Sr6Bi3O2 (space group I4/mmm) was studied in r2SCAN+rVV10 (remark: without LO-TO splitting), where its maximum zone-center phonon frequency (no LO-TO splitting) equals 327 cm^-1.